Computed values

## bixbyite In2O3(111) fluorinated to 3.4 bridge-bonded F atoms nm⁻², C atom (in C3H9Si; bonded to 3 H and Si; one of 3 alike) of reacted SiMe3Cl (split into C3H9FSi (with F from the slab, with no bond to the surface) and Cl (on In)), coverage 0.56 × 10¹⁴ cm⁻²
r2SCAN ΔSCF on r2SCAN+rVV10 geometries results
remark: its lab check passed, but had no case like this; other products may be lower
core-level C 1s binding energy (from the vacuum level of the adsorbate-free surface, calibrated to one measured line): 289.84 eV

## HfO2 on Si(001) with a nitrided SiO2 interfacial layer, Hf atom (bonded to 7 O at 2.04 to 2.25 Å; 4.9 Å into the amorphous HfO2 from the SiO2/HfO2 interface nearest the channel's lower face) in a stack
HSE06 results
remark: one small model of the interface
intrinsic-atomic-orbital (IAO) charge of Hf (ground state): 1.58 e

## cubic Y2O3 in Ia-3, Co on Y's site, on the Y site with 6 O neighbours at a mean 2.28 Å, net spin 3 μB at charge +1 and 4 μB at charge 0, in a metastable form at charge +1
DD-r2SCAN results
remark: the same atoms are lower as another defect; the host also self-traps holes; such values missed their lab check
vertical emission energy if radiative (hole capture at charge 0): 0.15 eV
vertical photoionization energy (hole release from charge +1): 2.16 eV

## MoCp(CO)2(NO) adsorbed on Mo(110) precovered with 4.6 NH per nm², slab cell with a surface area of 1.75 nm²
optB88-vdW//rev-vdW-DF2 results
remark: the same calculation in rev-vdW-DF2 missed its lab check on clean surfaces; an adsorbed state may be short-lived
adsorption energy (negative if bound): -5.20 eV

## product complex of the gas-phase ligand exchange Sc(N(CH3)2)3 + SiH2Cl2 → Sc(N(CH3)2)2Cl + SiH2ClN(CH3)2, 2S+1 = 1
ωB97X-D3(BJ) results
Sc-N distance (bond that the reaction breaks): 2.19 Å
Sc-N Mayer bond order (bond that the reaction breaks): 0.46
Si-Cl distance (bond that the reaction breaks): 4.37 Å
Si-Cl Mayer bond order (bond that the reaction breaks): 0.00
Sc-Cl distance (bond that the reaction forms): 2.34 Å
Sc-Cl Mayer bond order (bond that the reaction forms): 1.02

## Si2Cl6 on clean Ti(0001), coverage 0.84 per nm², reacted: split into Si2 (on Ti) and 6 × Cl (on Ti), 6 Si-Cl bonds opened
rev-vdW-DF2 results
remark: the same calculation in r2SCAN+rVV10 missed its lab check; the program warned about an electronic state; other products may be lower
reactive adsorption energy from the gas (negative if exothermic): -13.83 eV

## tetragonal niobium phosphide (NbP) in I4_1md, NbAs-type, (001)[110] shear, other stress components relaxed
r²SCAN results
distance between the Nb-P neighbours that the load stretches most (at 17.5% shear strain): 2.694 Å
distance between the Nb-P neighbours that the load stretches most (at 21% shear strain): 2.741 Å
distance between the Nb-P neighbours that the load stretches most (at 24.5% shear strain): 2.790 Å
distance between the Nb-P neighbours that the load stretches most (at 28% shear strain): 2.843 Å

## gallium(III) nitride (GaN), zinc-cadmium pair (Zn_Ga–Cd_Ga), charge state 0, total spin 1, approximate point group C1
PBEsol on HSE06 geometries results
net spin on all the Cd atoms: 0.07 electrons
net spin on all the Ga atoms: 0.02 electrons
net spin on all the N atoms: 1.87 electrons
net spin on all the Zn atoms: 0.05 electrons

## amorphous InGaZnO4 with 6.9 OH per nm², band of the antisymmetric deformation of CH3 bonded to C (6 modes per cell) at the reacting site before the step O-H* + O-SiH2(NHtBu)* → (O)2SiH2* + tBuNH2 (earlier: SiH2(NHtBu)2 binds at O-H and loses NHtBu as tBuNH2), 1.2 nm² cell
r2SCAN+rVV10 results
remark: not checked against measurements; one small patch, and a learned potential made the glass
infrared intensity (per cell, field normal to the surface): 11 km/mol

## an O vacancy near the interface of amorphous Al2O3 on monolayer MoS2, 4.8 Å into the amorphous Al2O3 from interface 2, at a site bonded to 3 Al
HSE06+D3(BJ) results
remark: one site in one model; one charge is only metastable; this method missed its lab check; includes rebonding
vertical level above valence band of monolayer MoS2 (charge 0 to +1): 1.28 eV
relaxation energy after the vertical transition (charge 0 to +1): 1.82 eV
mass-weighted displacement ΔQ between the charge states (+1/0): 4.5 amu^½ Å

## clean InN(11-20), reaction H2O(g) → OH* + H* (dissociative adsorption; OH goes to the In atom and H to the N atom) at two bonded surface atoms (bare In and bare N), 1.40 nm² cell
HSE06-D3(BJ)//r2SCAN+rVV10 results
remark: r2SCAN+rVV10 missed its lab check on barriers; a higher saddle may lie on the way
activation barrier (from the adsorbed state): 0.92 eV
transition-state energy (relative to the separated reactants): -0.43 eV
reverse barrier: 1.17 eV

## HfSiO4 in I41/amd, F on O's site next to N on O's site, charge -1, spin 1/2, about Cs symmetry, nucleus: O with 1 Si at 1.65 Å and 2 Hf at 2.08 to 2.25 Å, 1.65 Å from the atom with the most spin, mean of 2 alike
r2SCAN on HSE06 geometries results
remark: this charge is never the stable one
net spin on the atom (in its Voronoi cell): 0.045 electrons

## zinc(II) oxide (ZnO), vacancy-nitrogen pair (V_Zn–N_O), charge -2, Cs symmetry, local vibrational mode: the 3rd highest of 3, in a phonon gap
PBEsol at r2SCAN's lattice results
remark: its lab check passed, but had no case like this
harmonic wavenumber: 307 cm-1

## amorphous SiO_x (x = 1.75) in a supercell of composition Si40O70, reaction Si-O + HCl → Si-Cl + H-O of one molecule with one Si-O bond, site selected as typical, Si–O distance 1.62 Å, first shell of 4 O for the attacked Si and 2 Si for the leaving O, Si–O–Si = 127°
rev-vdW-DF2 on r2SCAN+rVV10 geometries results
remark: not checked against measurements; the glass is a bond-switching model
energy of the molecule beside the bond before it reacts (relative to the free gas and the empty glass): -0.14 eV

## clean (111)A surface of GaAs with 2×2 reconstruction, reaction Ga(CH3)3(g) → Ga(CH3)2* + CH3* (dissociative adsorption; Ga(CH3)2 goes to the As atom and CH3 to the Ga atom) at two bonded surface atoms (bare Ga and bare As), in-plane supercell area 1.66 nm²
ωB97M-V//r2SCAN+rVV10 results
remark: r2SCAN+rVV10 missed its lab check on barriers
activation barrier (from the adsorbed state): 0.14 eV
transition-state energy (relative to the separated reactants): -0.58 eV
reverse barrier: 0.61 eV
overall barrier (largest rise from any state to a later one): 0.14 eV

## the gas-phase silylation RuF5 + SiH2Cl2 → Ru(SiHCl2)F4 + HF
r2SCAN-D4//ωB97X-D3(BJ) results
remark: not checked against measurements; a species has a lower, rearranged form
reaction enthalpy at 298 K: -128.8 kJ/mol

## scandium- and vanadium-codoped HfO2, space group Pbcn (No. 60), cation-site fractions 3.12% Sc and 3.12% V, 0 GPa, Hf30ScVO64 quasirandom supercell, single configuration
LDA results
remark: not checked against measurements
shortest edge of the pseudocubic cell: 4.868 Å
middle edge of the pseudocubic cell: 5.130 Å
longest edge of the pseudocubic cell: 5.635 Å

## SiH3CH3 adsorbed on Si-terminated CoSi2(111) precovered with 6.3 CH2CHCH2 per nm², 1.12 nm² cell
rev-vdW-DF2 results
remark: the surface itself rearranges; the search may have missed a lower arrangement of the layer
C-H bond length within the adsorbate: 1.10 Å
C-Si bond length within the adsorbate: 1.88 Å
longest Si-H bond length within the adsorbate: 1.50 Å

## diamond cubic Si in Fd-3m, Ga on Si's site next to Se on Si's site, charge 0, spin 1/2, about C3v symmetry, nucleus: Si with 4 Si at 2.36 Å, 4.49 Å from the atom with the most spin, mean of 3 alike
r2SCAN on HSE06 geometries results
remark: probably depends on the cell's size; the isotropic part lacks core polarization
isotropic ²⁹Si hyperfine coupling a: -10.5 MHz
axial ²⁹Si hyperfine coupling b (A∥ = a + 2b): 0.09 MHz

## decomposition of surface-bound HCOOH to surface-bound HCOO and H on Rh(111) with 3.0 coadsorbed PF3 per nm², slab cell with a surface area of 1.01 nm²
RPBE//rev-vdW-DF2 results
remark: any barrier to entering the layer is left out
energy of the transition state relative to the gas-phase reactant: 0.52 eV

## loss of CH3 from adsorbed Ti(CH3)Cl, giving TiCl* and CH3*, on Al-terminated Al3Ti(110) already carrying 5.7 Al(CH3) per nm², slab cell with a surface area of 1.4 nm²
harmonic transition-state theory on rev-vdW-DF2 results
remark: this method missed its lab check on clean surfaces' barriers; the layer rearranges into a lower form than its reference; the layer has a lower arrangement that the search missed; the saddle has no imaginary mode on a rigid slab; the search may have missed a lower arrangement of the layer
log10 of the backward rate constant in s⁻¹ (300 °C, per site at unit coverages): 5.6

## bare Ir(111), band of the Ir-O stretch of O bonded to Ir and Mo (one mode per cell) at the reacting site after the step MoO2Cl* → MoO2* + Cl* (earlier: MoO2Cl2 dissociates at its bond to Cl), 1.0 nm² cell
rev-vdW-DF2 results
remark: the product may have lower forms
mean length of the stretching bonds: 2.132 Å

## m-hafnia, magnesium-carbon pair (Mg_Hf–C_O), charge -1, spin 1/2, on the O site with 3 Hf at a mean 2.08 Å, about C1 symmetry, nucleus: O with 4 Hf at 2.15 to 2.22 Å, 2.65 Å from the atom with the most spin
r2SCAN on HSE06 geometries results
remark: this charge is never the stable one; in a test radical the isotropic part was over 25% off the all-electron value
isotropic ¹⁷O hyperfine coupling a: -16.9 MHz
axial ¹⁷O hyperfine coupling b (A∥ = a + 2b): -5.27 MHz

## amorphous In-Ga-Zn oxide (In:Ga:Zn = 3:1:1), In atom (bonded to 4 O at 2.05 to 2.10 Å), defect-free, quenched sample 5
r2SCAN with semicore states results
remark: such values missed their lab check, which had only other elements; a learned potential made the glass
quadrupole coupling C_Q of ¹¹⁵In: 250 MHz

## AlN(10-10) with one F on each top Al and one H on each top N, recoil ejection of F from the surface, fluorine at the very top of the slab, attached through 1 F–Al bond, recoiling perpendicularly outward, 0 K, 0.93 nm² cell
r²SCAN results
length of its F-Al bond to the surface (before the kick): 1.67 Å
Bader charge of the kicked F (before the kick): -0.85 e
mean Bader charge of the Al bonded to it (before the kick): 2.43 e

## Ti2AlN in P63/mmc, Ge migration by the vacancy mechanism, on Al's site, paired with a vacancy of Al
r²SCAN results
remark: not checked against measurements; activation energies built on it missed their lab check
migration barrier (within the (001) plane): 0.83 eV
top of the highest hop in which the guest moves (above the lowest guest-vacancy pair): 0.57 eV

## TaBr5* on Si-terminated TaSi2(10-12) precovered with 11.8 Si*/nm², slab cell with a surface area of 1.53 nm²
RPBE//rev-vdW-DF2 results
remark: the same calculation in rev-vdW-DF2 missed its lab check on clean surfaces
adsorption energy (negative if bound): -0.04 eV

## the reaction TiF4* → TiF3* + F* on Si-terminated C54-TiSi2(111) precovered with 3.7 N(CH3)2 per nm², 1.36 nm² cell
rev-vdW-DF2 results
remark: the saddle has no imaginary mode on a rigid slab; the surface itself rearranges; the layer rearranges into a higher form than its reference, and a lower one may exist
Ti-F distance in the transition state (breaking bond): 3.04 Å
net Bader charge on the adsorbate in the transition state: -0.83 e
zero-point correction to the forward barrier: 0.01 eV

## a-GaZnO (Ga:Zn = 1:5), mean spectrum of 8 random O atoms, quenched sample no. 1, free of defects, convolved with a 1 eV broadening function, energies calibrated on the observed peak of ZnO
r2SCAN with half a core hole results
remark: such values missed their lab check; a learned potential made the glass
onset of the O K-edge absorption (where the cross-section reaches 0.25 Mb): 532.38 eV
centroid of the O K-edge absorption (over 528 to 548 eV): 538.97 eV
peak energy of the O K-edge absorption (1st of 2 peaks): 535.8 eV
peak energy of the O K-edge absorption (2nd of 2 peaks): 537.6 eV

## single Au adatom at a close-packed step of fcc Co(100)
transition-state theory on r2SCAN+rVV10 with RPBE's prefactor results
remark: this method missed its lab check on barriers
rate per path of hopping along the step's foot (25 °C): 1.2e+09 s⁻¹
rate per path of hopping along the step's foot (100 °C): 5.2e+09 s⁻¹
rate per path of hopping along the step's foot (250 °C): 2.7e+10 s⁻¹
rate per path of hopping along the step's foot (400 °C): 6.7e+10 s⁻¹

## zincblende GeSi, potassium substituting for germanium (K_Ge)
r2SCAN with HSE06 band edges results
remark: not converged with the cell's size
zero phonon line (hole capture at charge -1): 0.74 eV
relaxation energy (hole capture at charge -1): 0.10 eV
mean phonon energy (hole capture at charge -1): 32 meV
lower bound on the Huang Rhys factor (hole capture at charge -1): 3.1
classical barrier to nonradiative capture (hole capture at charge -1): 1.05 eV
emission width at 300 K (hole capture at charge -1): 0.18 eV

## 4H-silicon carbide, vacancy-scandium pair (V_C–Sc_Si), 4H polytype, charge -1, on the C site with 4 Si at 1.88 to 1.90 Å and the Si site with 4 C at 1.88 to 1.89 Å, atom: C with 3 Si at 1.82 to 1.84 Å and 1 Sc at 2.15 Å, 2.1 Å from the defect
HSE06 ΔSCF on r2SCAN geometries results
remark: such values missed their lab check; the ground state's spin is unsure
core-level C 1s binding-energy shift (relative to the same site in the perfect crystal): -1.39 eV
core-level C 1s binding-energy shift (relative to the mean over C's sites in the perfect crystal): -1.42 eV